Calculations on Au on C's site in 4H-SiC (space group P63mc) (4H polytype, hexagonal (h) C site, charge +3, no free-carrier scattering, 1e20 defects/cm³, averaged over directions) with PBEsol (partly with r2SCAN force constants) + T-matrix and Boltzmann transport (remark: the same calculation in r2SCAN missed its lab check on dopants that give free carriers; the defect's scattering is probably a little low; from a small supercell, whose images affect the defect strongly) yield a relative reduction in κ_ph (300 K) of 71 % and a Δ(1/κ) at 300 K of 5.7 m K/kW.